Formula, Case, Functional, Remark, Result
melt-quenched amorphous Hf16Ta14.8O69.1, -, r2SCAN+rVV10, a learned potential made the glass, harmonic phonon specific heat at 500 K 0.332 kJ/(kg K); harmonic phonon specific heat at 600 K 0.343 kJ/(kg K)
amorphous La2O3, "interstitial Cu, mean over sites", hybrid DFT (HSE06), this method failed its lab check; a learned potential made the glass, (3+/2+) defect level above the top of the valence band 0.72 eV; (3+/2+) defect level below the bottom of the conduction band 4.03 eV; (2+/+) defect level above the top of the valence band 1.52 eV; (2+/+) defect level below the bottom of the conduction band 3.22 eV; (+/0) defect level above the top of the valence band 4.09 eV; (+/0) defect level below the bottom of the conduction band 0.66 eV
amorphous HfAl2O5, "S on Al's site, mean over sites", DFT (r2SCAN), the same calculation in HSE06 failed its lab check; a learned potential made the glass, (3+/2+) defect level above the top of the valence band 2.61 eV; (2+/+) defect level above the top of the valence band 0.13 eV; (+/0) defect level above the top of the valence band 2.75 eV; (3+/+) defect level above the top of the valence band 1.37 eV
"melt-quenched amorphous germanium-tellurium-selenium (33 at.% Ge, 16 at.% Te and 51 at.% Se)", -, r2SCAN+rVV10, a learned potential made the glass, harmonic phonon specific heat at 100 K 0.204 kJ/(kg K); harmonic phonon specific heat at 150 K 0.243 kJ/(kg K); harmonic phonon specific heat at 200 K 0.263 kJ/(kg K); harmonic phonon specific heat at 250 K 0.273 kJ/(kg K); harmonic phonon specific heat at 300 K 0.279 kJ/(kg K); harmonic phonon specific heat at 400 K 0.286 kJ/(kg K)
"melt-quenched amorphous germanium-arsenic-tellurium (33 at.% Ge, 9 at.% As and 58 at.% Te)", -, r2SCAN+rVV10, a learned potential made the glass; this method failed its lab check; its conductivities tend to be low, Allen-Feldman thermal conductivity at 300 K 0.144 W/(m·K); thermal diffusivity α at 300 K 0.115 mm²/s
"melt-quenched amorphous gallium-germanium-selenium (15 at.% Ga, 20 at.% Ge and 65 at.% Se)", -, r2SCAN+rVV10, a learned potential made the glass; this method failed its lab check; its conductivities tend to be low, vibrational thermal conductivity at 100 K in the Allen–Feldman model 0.152 W/(m·K); vibrational thermal conductivity at 150 K in the Allen–Feldman model 0.164 W/(m·K); vibrational thermal conductivity at 200 K in the Allen–Feldman model 0.170 W/(m·K); vibrational thermal conductivity at 250 K in the Allen–Feldman model 0.173 W/(m·K); vibrational thermal conductivity at 400 K in the Allen–Feldman model 0.176 W/(m·K); vibrational thermal conductivity at 500 K in the Allen–Feldman model 0.177 W/(m·K)
amorphous Ge28As21Se51, -, r2SCAN+rVV10, a learned potential made the glass; this method failed its lab check; its conductivities tend to be low, Allen-Feldman thermal conductivity at 300 K 0.166 W/(m·K); thermal diffusivity α at 300 K 0.120 mm²/s
amorphous Nb47Ti38Si15 oxide, -, r2SCAN+rVV10, a learned potential made the glass; this method failed its lab check; its conductivities tend to be low, vibrational thermal conductivity at 100 K in the Allen–Feldman model 0.418 W/(m·K); vibrational thermal conductivity at 150 K in the Allen–Feldman model 0.580 W/(m·K); vibrational thermal conductivity at 200 K in the Allen–Feldman model 0.695 W/(m·K); vibrational thermal conductivity at 250 K in the Allen–Feldman model 0.780 W/(m·K); vibrational thermal conductivity at 400 K in the Allen–Feldman model 0.927 W/(m·K); vibrational thermal conductivity at 500 K in the Allen–Feldman model 0.976 W/(m·K)